DFT results

r²SCAN predicts that Hf₃Mg on top of a-Al₂O₃ (remark: a learned potential made the glass; this method failed a lab check: effective work function on HfO₂) has a Φm,eff of 3.609 eV.
r²SCAN gives crystalline Ta3WC4 on amorphous HfO2 with 4.5 O/nm² between them (remark: a learned potential made the glass; this method failed its lab check) a Φm,eff of 5.487 eV.
r²SCAN predicts that largely disordered CuHf on amorphous HfO2 with 2 O/nm² between them (remark: a learned potential made the glass; this method failed its lab check) has a Φm,eff of 3.558 eV.
r²SCAN gives largely disordered Al₃Pb on top of a-HfO₂, interfacial oxygen 7 nm⁻² (remark: a learned potential made the glass; this method failed its lab check) a Φm,eff of 3.520 eV.
r²SCAN predicts that crystalline AlMo on top of a-Al₂O₃ (remark: a learned potential made the glass; this method failed its lab check) has a Φm,eff of 3.983 eV.
r²SCAN predicts that Zn3Ta on amorphous SiO2 (remark: a learned potential made the glass) has a Φm,eff of 4.157 eV, a Φm of the separated electrode of 4.284 eV and an ideal work of separation with unrelaxed surfaces of 0.295 J/m2.
r²SCAN gives Re₃Os on top of a-ZrO₂ (remark: a learned potential made the glass; this method failed a lab check: effective work function on HfO₂) a Φm,eff of 4.352 eV.
r²SCAN gives HfW on top of a-Al₂O₃ (remark: a learned potential made the glass; this method failed a lab check: effective work function on HfO₂) a Φm,eff of 3.789 eV.
r²SCAN predicts that largely disordered Mo3La on amorphous HfSiO4 with 2 O/nm² between them (remark: a learned potential made the glass; this method failed its lab check) has a Φm,eff of 4.012 eV.
r²SCAN predicts that crystalline Sc on top of a-Al₂O₃, interfacial oxygen 7 nm⁻² (remark: a learned potential made the glass; this method failed its lab check) has a Φm,eff of 3.058 eV.
r²SCAN gives crystalline Ta₃HfN₄ on top of a-Al₂O₃, interfacial oxygen 7 nm⁻² (remark: a learned potential made the glass; this method failed its lab check) a Φm,eff of 5.220 eV.
r²SCAN predicts that Tl3Zr on amorphous Al2O3 (remark: a learned potential made the glass; this method failed a lab check: effective work function on HfO₂) has a Φm,eff of 3.751 eV.
r²SCAN predicts that crystalline MoAlC₂ on top of a-Al₂O₃, interfacial oxygen 7 nm⁻² (remark: a learned potential made the glass; this method failed its lab check) has a Φm,eff of 4.665 eV.
r²SCAN predicts that Pt₃Bi on top of a-ZrO₂ (remark: a learned potential made the glass; this method failed a lab check: effective work function on HfO₂) has a Φm,eff of 4.546 eV.
r²SCAN gives largely disordered Pt3Zr on amorphous HfSiO4 with 7 O/nm² between them (remark: a learned potential made the glass; this method failed its lab check) a Φm,eff of 5.352 eV.
r²SCAN predicts that crystalline Ti₃ZrN₄ on top of a-Al₂O₃ (remark: a learned potential made the glass; this method failed its lab check) has a Φm,eff of 3.117 eV.
r²SCAN gives Sb on amorphous HfO2 (remark: a learned potential made the glass; this method failed a lab check: effective work function on HfO₂) a Φm,eff of 4.480 eV.
r²SCAN predicts that Co₃Zr on top of a-ZrO₂ (remark: a learned potential made the glass; this method failed a lab check: effective work function on HfO₂) has a Φm,eff of 4.011 eV.
r²SCAN gives crystalline Hf₃AlN₄ on top of a-ZrO₂, interfacial oxygen 2 nm⁻² (remark: a learned potential made the glass; this method failed its lab check) a Φm,eff of 3.497 eV.
r²SCAN gives Ir₃Mo on top of a-SiO₂ (remark: a learned potential made the glass) a Φm,eff of 4.708 eV, a Φm of the separated electrode of 4.809 eV and an ideal work of separation with unrelaxed surfaces of 0.969 J/m2.
r²SCAN predicts that largely disordered IrTi on top of a-HfO₂, interfacial oxygen 4.5 nm⁻² (remark: a learned potential made the glass; this method failed its lab check) has a Φm,eff of 4.208 eV.
r²SCAN gives crystalline W₃Os on top of a-ZrO₂ (remark: a learned potential made the glass; this method failed its lab check) a Φm,eff of 4.204 eV.
r²SCAN predicts that SnTa on top of a-HfO₂ (remark: a learned potential made the glass; this method failed a lab check: effective work function on HfO₂) has a Φm,eff of 4.312 eV.
r²SCAN gives Ti₃Tl on top of a-HfO₂ (remark: a learned potential made the glass; this method failed a lab check: effective work function on HfO₂) a Φm,eff of 3.682 eV.
r²SCAN gives Ta3Fe on amorphous ZrO2 (remark: a learned potential made the glass; this method failed a lab check: effective work function on HfO₂) a Φm,eff of 3.899 eV.
r²SCAN gives crystalline WC on amorphous ZrO2 with 4.5 O/nm² between them (remark: a learned potential made the glass; this method failed its lab check) a Φm,eff of 5.211 eV.
r²SCAN predicts that Ti₃Ni on top of a-Al₂O₃ (remark: a learned potential made the glass; this method failed a lab check: effective work function on HfO₂) has a Φm,eff of 3.650 eV.
r²SCAN gives crystalline AgTi on top of a-HfO₂, interfacial oxygen 2 nm⁻² (remark: a learned potential made the glass; this method failed its lab check) a Φm,eff of 3.810 eV.
r²SCAN gives LaPt on top of a-HfO₂ (remark: a learned potential made the glass; this method failed a lab check: effective work function on HfO₂) a Φm,eff of 3.370 eV.
r²SCAN predicts that crystalline W₃MoN₄ on top of a-Al₂O₃, interfacial oxygen 7 nm⁻² (remark: a learned potential made the glass; this method failed its lab check) has a Φm,eff of 4.738 eV.
r²SCAN gives crystalline AlRu on top of a-ZrO₂, interfacial oxygen 2 nm⁻² (remark: a learned potential made the glass; this method failed its lab check) a Φm,eff of 4.226 eV.
r²SCAN predicts that Pd₃Zn on top of a-SiO₂ (remark: a learned potential made the glass) has a Φm,eff of 4.790 eV, a Φm of the separated electrode of 4.743 eV and an ideal work of separation with unrelaxed surfaces of 0.457 J/m2.